{"formula": "monoclinic AgBO₂", "sg": "Cc, #9", "case": "mobile holes (h⁺)", "xc": "r2SCAN + SOC", "S at carrier concentration 1e+18 cm⁻³ and T = 900 K [μV/K]": 701, "S at carrier concentration 1e+19 cm⁻³ and T = 900 K [μV/K]": 503, "S at carrier concentration 1e+20 cm⁻³ and T = 900 K [μV/K]": 306, "S at carrier concentration 1e+21 cm⁻³ and T = 900 K [μV/K]": 119}
{"formula": "szmikite (MnSO₄·H₂O)", "xc": "r2SCAN+U", "formation energy [eV per atom]": -1.62, "expt.": "formation enthalpy = -1375 kJ/mol for MnSO4(H2O)1 (szmikite, 298.15 K)"}